He bound to the Si vacancy in TiSi2 (#70) (He coordinated by 1 Ti) was studied in DFT-r2SCAN, where its shortest He-Ti interatomic distance equals 1.91 Å and its distance from He to the nearest ideal Si lattice site (vacant) equals 0.60 Å.